First-principles data

Compound  Symmetry  Theory  Sr 4d contribution to N(EF) in states per eV per Sr atom  Pd 4d contribution to N(EF) in states per eV per Pd atom  Al 3p contribution to N(EF) in states per eV per Al atom
Sr₃Pd₃Al₈  Immm, no. 71  DFT (r2SCAN)  0.32  0.11  0.27